r2SCAN gives a neutral S vacancy (V_S) in PtAgAsS2 [No. 36] a ΔM_tot per vacancy of 0.00 Bohr magnetons.

r2SCAN predicts that a neutral O vacancy (V_O) in GdBaO2 [No. 166] has a ΔM_tot per vacancy of 0.23 Bohr magnetons.

r2SCAN gives a neutral S vacancy in ZnCo2S4 [Fd-3m] a ΔM_tot per vacancy of 0.00 Bohr magnetons.

r2SCAN+D4 predicts that a neutral Te vacancy (V_Te) in ScGeTe4 [No. 36] has a ΔM_tot per vacancy of 0.00 Bohr magnetons.

r2SCAN+U predicts that a neutral Ni vacancy (V_Ni) in barium nickel tungstate [No. 225] has a ΔM_tot per vacancy of 0.00 Bohr magnetons.

r2SCAN predicts that a neutral O vacancy (V_O) in Hf7Ba2O16 [No. 148] has a ΔM_tot per vacancy of 0.00 Bohr magnetons.

r2SCAN gives a neutral O vacancy in In2Ir2O7 [Fd-3m] a ΔM_tot per vacancy of -2 Bohr magnetons.

r2SCAN gives a neutral O vacancy in BaSrO2 [R-3m] a ΔM_tot per vacancy of 1 Bohr magnetons.

r2SCAN+rVV10 gives a neutral Te vacancy (V_Te) in Tm4Li3Te8 [No. 164] (remark: 4f moments left out) a ΔM_tot per vacancy of 0.00 Bohr magnetons.

r2SCAN gives a neutral Co vacancy (Vac_Co) in quaternary Heusler AlCoFeV [No. 216] a ΔM_tot per vacancy of 2.06 Bohr magnetons.

r2SCAN+U gives a neutral Ni vacancy (V_Ni) in NiMg3O4 [No. 221] a ΔM_tot per vacancy of 0.00 Bohr magnetons.

r2SCAN gives a neutral O vacancy in AlIr2O6 [P321] a ΔM_tot per vacancy of -2.18 Bohr magnetons.

r2SCAN gives a neutral Ag vacancy in Ag2HgGeSe2S2 [C2] a ΔM_tot per vacancy of 0.00 Bohr magnetons.

r2SCAN predicts that a neutral N vacancy (V_N) in wurtzite-derived magnesium germanium nitride has a ΔM_tot per vacancy of 1 Bohr magnetons.

r2SCAN predicts that a neutral Cu vacancy (V_Cu) in GaCu2Se2S [No. 9] has a ΔM_tot per vacancy of 0.00 Bohr magnetons.

r2SCAN gives a neutral O vacancy (V_O) in gadolinium stannate [No. 227] a ΔM_tot per vacancy of 0.00 Bohr magnetons.

r2SCAN+rVV10 predicts that a neutral Se vacancy in K2Zn3Se4 [Ibam] has a ΔM_tot per vacancy of 0.00 Bohr magnetons.

r2SCAN+D4 gives a neutral Te vacancy (V_Te) in gallium germanium telluride [No. 166] a ΔM_tot per vacancy of 0.00 Bohr magnetons.

r2SCAN predicts that a neutral Ca vacancy (V_Ca) in Pd4Ca3Si4 [No. 71] has a ΔM_tot per vacancy of 0.00 Bohr magnetons.

r2SCAN predicts that a neutral Sr vacancy in Sr14Sn3As12 [R3] has a ΔM_tot per vacancy of 0.00 Bohr magnetons.

r2SCAN+rVV10 predicts that a neutral Cd vacancy (V_Cd) in GaCd2CuTe4 [No. 121] has a ΔM_tot per vacancy of 0.00 Bohr magnetons.

r2SCAN predicts that a neutral C vacancy in Ti3AlC2 [P63/mmc] has a ΔM_tot per vacancy of 0.00 Bohr magnetons.

r2SCAN predicts that a neutral N vacancy in MgGa2SnN4 [I-42m] (remark: unsure) has a ΔM_tot per vacancy of 0.00 Bohr magnetons.

r2SCAN gives a neutral In vacancy (V_In) in InAu2Sc [No. 225] a ΔM_tot per vacancy of 0.00 Bohr magnetons.

r2SCAN+rVV10 predicts that a neutral Sb vacancy (V_Sb) in InSbSe2 [No. 166] has a ΔM_tot per vacancy of 0.00 Bohr magnetons.

r2SCAN+rVV10 predicts that a neutral Te vacancy (V_Te) in BeCu2SiTe4 [No. 121] has a ΔM_tot per vacancy of 0.00 Bohr magnetons.

r2SCAN predicts that a neutral Sr vacancy (V_Sr) in AgMg2Sr [No. 63] has a ΔM_tot per vacancy of 0.00 Bohr magnetons.

r2SCAN gives a neutral N vacancy (V_N) in Sc3GeN2 [No. 194] a ΔM_tot per vacancy of 0.00 Bohr magnetons.

r2SCAN gives a neutral N vacancy (V_N) in TiMgN2 [No. 62] a ΔM_tot per vacancy of 0.00 Bohr magnetons.

r2SCAN+rVV10 gives a neutral O vacancy (V_O) in Re2O13S2 [No. 32] a ΔM_tot per vacancy of 0.00 Bohr magnetons.

r2SCAN gives a neutral O vacancy in CaAgAsO4 [Pnma] a ΔM_tot per vacancy of 0.00 Bohr magnetons.

r2SCAN+rVV10 predicts that a neutral Ag vacancy (V_Ag) in In3AgAs2S2 [No. 115] has a ΔM_tot per vacancy of 0.00 Bohr magnetons.